[r2SCAN meta-GGA] Cu3Mn [No. 123]: density = 8.35 g/cm³, energy above competing phases = 33 meV/atom, cohesive energy = 3.74 eV/atom, states at Fermi level = 0.35 per eV per atom